DFT results

formula, symmetry, expt., functional, remark, formation energy from the elements [eV atom⁻¹]
Sn₃Ge₄S₃Se₄, "R3m, no. 160", -, DFT (LDA), -, -0.4
sodium yttrium sulfide, "P-3m1, no. 164", -, DFT (LDA), -, -2.1
TaZrN, "P4/nmm, no. 129", -, optPBE-vdW, -, -0.8
Sc₂RuZn₂, "I4/mmm, no. 139", -, rev-vdW-DF2, -, -0.5
bismuth phosphate, "Cmcm, no. 63", "BiPO4 (monoclinic, P21/c): formation enthalpy -1173 kJ/mol", DFT-PBEsol, -, -2.0
CV₂, "P-3m1, no. 164", CV2 (phase not stated): formation enthalpy -0.504 eV/atom (298 K), DFT (r2SCAN), -, -0.6
CoNiO₃, "R-3, no. 148", -, DFT (LDA), doubtful: it includes the strain energy of another functional's geometry, -1.3
Rh₃P₃I₅Cl, "P31m, no. 157", -, DFT (LDA), -, -0.6